DFT results

quartz (silicon dioxide) (space group P3221), missing silicon atom (VSi) by PBE0 => metastable (0/-1) defect level above the top of the valence band 4.73 eV